Computed values

According to r²SCAN+U+rVV10, ordered Rb₀.₅K₀.₅CoBr₄ [P1, no. 1] has a net magnetization of 0.00 μB per atom.